{"formula": "Ti4V2PdAu", "sg": "Pm", "xc": "HSE12s", "remark": "doubtful: it includes the strain energy of another functional's geometry", "mixing energy relative to Ti2VAu and Ti2VPd in the Ama2 structure [meV atom⁻¹]": -1.778}